{"formula": "Sn2GeSi4C3", "sg": "Cm, no. 8", "xc": "LAK", "remark": "doubtful: it includes the strain energy of another functional's geometry", "mixing energy relative to Sn3Si4C3 and Ge3Si4C3 in the Cm structure [meV per atom]": 16.78}